formula	system	functional	remark	result
solution-phase equilibrium H₂P₂O₇²⁻ + [Ni(H₂O)₆]²⁺ ⇌ [Ni(H₂P₂O₇)(H₂O)₅]⁰ + H₂O (solvent: water)	ligand, in any protonation state: pyrophosphate	PBE0-D3(BJ)/SMD//B3LYP-D4 with 12 explicit outer waters	the same calculation in ωB97M-V/SMD missed its lab check; the method's mean absolute error on like measurements is 2.2 log units	log₁₀ K_bind (25 °C) 6.5
aqueous-phase conversion of [Cr(H₂O)₆]³⁺ to [Cr(C₅H₇O₂)(H₂O)₄]²⁺ by uptake of C₅H₇O₂⁻ and loss of 2 H₂O	ligand, in any protonation state: acetylacetonate	ωB97M-V/C-PCM//B3LYP-D4 with no outer waters	the same calculation in ωB97M-V/SMD missed its lab check	log₁₀ K_bind (25 °C) 37.1
ligand substitution [Al(H₂O)₆]³⁺ + C₄H₄O₄²⁻ → [Al(C₄H₄O₄)(H₂O)₅]⁺ + H₂O in water	ligand, in any protonation state: succinate	PBE0-D3(BJ)/SMD//B3LYP-D4 with no outer waters	the same calculation in ωB97M-V/SMD missed its lab check; the method's mean absolute error on like measurements is 8.8 log units	log₁₀ K_bind (25 °C) 22.5
solution-phase equilibrium S₂O₃²⁻ + [Zn(H₂O)₆]²⁺ ⇌ [Zn(S₂O₃)(H₂O)₅]⁰ + H₂O (solvent: water)	ligand, in any protonation state: thiosulfate	r²SCAN-D4/SMD//B3LYP-D4 with no outer waters	the same calculation in ωB97M-V/SMD missed its lab check; the method's mean absolute error on like measurements is 8.8 log units	log₁₀ K_bind (25 °C) 12.1
complexation equilibrium [FeF₃(H₂O)₃]⁻(aq) + F⁻(aq) ⇌ [FeF₄(H₂O)₂]²⁻(aq) + H₂O	-	PBE0-D3(BJ)/SMD//B3LYP-D4 with 12 explicit outer waters	the same calculation in ωB97M-V/SMD missed its lab check; the method's mean absolute error on like measurements is 2.2 log units; a structure keeps a stray imaginary mode	log₁₀ K_bind (25 °C) -4.0
the aqueous equilibrium [Au(H2O)2]⁺ + CH4N2S ⇌ [Au(CH4N2S)(H2O)]⁺ + H2O	ligand, in any protonation state: thiourea	ωB97M-V/SMD//B3LYP-D4 with 12 explicit outer waters	this method missed its lab check; the method's mean absolute error on like measurements is 1.8 log units; a structure keeps a stray imaginary mode	log₁₀ K_bind (25 °C) 14.9; standard Gibbs free energy change for the reaction at 25 °C -84.8 kJ/mol
stepwise complex formation reaction [TiF(H₂O)₅]²⁺ + F⁻ ⇌ [TiF₂(H₂O)₄]⁺ + H₂O in aqueous medium	-	r²SCAN-D4/SMD//B3LYP-D4 with no outer waters	the same calculation in ωB97M-V/SMD missed its lab check; the method's mean absolute error on like measurements is 8.8 log units	log₁₀ K_bind (25 °C) 23.7
NH₃ binding to [Fe(NH₃)₄(H₂O)₂]³⁺ in water (giving [Fe(NH₃)₅(H₂O)]³⁺ + H₂O)	-	r²SCAN-D4/SMD//B3LYP-D4 with 12 explicit outer waters	the same calculation in ωB97M-V/SMD missed its lab check; the method's mean absolute error on like measurements is 1.9 log units	log₁₀ K_bind (25 °C) 3.8
the aqueous equilibrium [Ru(H2O)6]²⁺ + C6H5N3 ⇌ [Ru(C6H5N3)(H2O)5]²⁺ + H2O	ligand, in any protonation state: benzotriazole	PBE0-D3(BJ)/SMD//B3LYP-D4 with 12 explicit outer waters	the same calculation in ωB97M-V/SMD missed its lab check; the method's mean absolute error on like measurements is 2.2 log units; a structure keeps a stray imaginary mode	log₁₀ K_bind (25 °C) 10.8
ligand substitution [Al(H₃SiO₄)(H₂O)₅]²⁺ + H₃SiO₄⁻ ⇄ [Al(H₃SiO₄)₂(H₂O)₄]⁺ + H₂O in aqueous medium	ligand, in any protonation state: silicate	PBE0-D3(BJ)/SMD//B3LYP-D4 with 12 explicit outer waters	the same calculation in ωB97M-V/SMD missed its lab check; the method's mean absolute error on like measurements is 2.2 log units	log₁₀ K_bind (25 °C) 4.4
[Fe(H₂O)₆]^3+ + CHN₄^- <=> [Fe(CH₂N₄)(OH)(H₂O)₄]^2+ + H₂O (aqueous)	ligand, in any protonation state: tetrazolate	r²SCAN-D4/SMD//B3LYP-D4 with 12 explicit outer waters	the same calculation in ωB97M-V/SMD missed its lab check; the method's mean absolute error on like measurements is 1.9 log units	log₁₀ K_bind (25 °C) 2.9
the aqueous equilibrium [Cu(H2O)4]⁺ + C6H15NO3 ⇌ [Cu(C6H15NO3)(H2O)]⁺ + 3 H2O	ligand, in any protonation state: triethanolamine	ωB97M-V/SMD//B3LYP-D4 with 12 explicit outer waters	this method missed its lab check; the method's mean absolute error on like measurements is 1.8 log units	log₁₀ K_bind (25 °C) 6.7; standard Gibbs free energy change for the reaction at 25 °C -38.0 kJ/mol